{"compound": "Y4BiTeSe2", "space_group": "P2/m", "method": "r2SCAN+rVV10", "mean Bader charge (Y) [e]": 1.67, "mean Bader charge (Bi) [e]": -1.73, "mean Bader charge (Te) [e]": -1.49, "mean Bader charge (Se) [e]": -1.73}
{"compound": "CsBaAs", "space_group": "Pnma", "method": "r2SCAN+rVV10", "electrons per atom (filled shells, Cs 5p)": 6.0, "band centre from the valence band top (filled shells, Cs 5p) [eV]": -9.61, "electrons per atom (filled shells, Ba 5p)": 6.0, "band centre from the valence band top (filled shells, Ba 5p) [eV]": -13.20, "electrons per atom (filled shells, As 4s)": 1.8, "band centre from the valence band top (filled shells, As 4s) [eV]": -8.51}